Calculated properties

We ran ωB97M-V//r2SCAN+rVV10 on AlMe2Cl adsorbed on bare β-Ga2O3(010) (coverage 0.73 per nm², intact) (remark: not checked against measurements; counts from the monomer, though the vapour can be largely dimers; the surface is metastable, as it has a lower form; at best metastable, as a reacted form is lower in r2SCAN+rVV10) and found that its ΔE_ads (negative means binding) is -3.12 eV. When AlMe2Cl adsorbed on Si0.5Ge0.5(100), with OH on each dimer's Si and H on its Ge, on alternate sides of the row (coverage 0.82 per nm², intact) is calculated with ωB97M-V//r2SCAN+rVV10 (remark: not checked against measurements; one random arrangement of the alloy; counts from the monomer, though the vapour can be largely dimers), the ΔE_ads (negative means binding) is -1.64 eV. We ran vdW-DF2 on atomic hydrogen adsorbed on the clean (111) facet of Au (coverage of 0.86 nm⁻²) (remark: the same calculation in r2SCAN+rVV10 missed its lab check; the real surface's reconstruction is left out) and found that its ΔE_ads (negative means binding) is -2.04 eV and its E_ads (vs. ½ H2) is 0.40 eV. When O3 on amorphous SiO2 with 4.1 OH/nm² (intact molecule, surface coverage 0.69 nm^-2) is calculated with RPBE-D3//r2SCAN+rVV10 (remark: the same calculation in r2SCAN+rVV10 missed its lab check; one small patch, and a learned potential made the glass; the surface is metastable, as it has a lower form), the ΔE_ads (negative means binding) is -0.28 eV. When acetic acid adsorbed on bare α-MoO3(010) (intact molecule, surface coverage 0.77 nm^-2) is calculated with rev-vdW-DF2//r2SCAN+rVV10, the ΔE_ads (negative means binding) is -0.41 eV. We ran HSE06-D3//r2SCAN+rVV10 on HBr on amorphous HfO2 with 6.7 OH/nm² (intact molecule, surface coverage 0.84 nm^-2) (remark: not checked against measurements; one small patch, and a learned potential made the glass; at best metastable, as a reacted form is lower in r2SCAN+rVV10) and found that its ΔE_ads (negative means binding) is -0.51 eV. When GaMe3 adsorbed on Si(110), with one H on each top Si atom (intact molecule, surface coverage 0.80 nm^-2) is calculated with rev-vdW-DF2//r2SCAN+rVV10 (remark: not checked against measurements), the ΔE_ads (negative means binding) is -0.40 eV. We ran r2SCAN+rVV10//rev-vdW-DF2 on Ru(chd)(CO)3 adsorbed on Ru(10-15) (chd: 1,3-cyclohexadiene) (remark: the same calculation in rev-vdW-DF2 missed its lab check; some starts fell apart, so it may be short-lived) and found that its binding energy to the surface (negative if bound) is -4.74 eV and its formation energy taking Ru(s), CH4(g), H2O(g) and H2(g) as the reference states is 8.85 eV.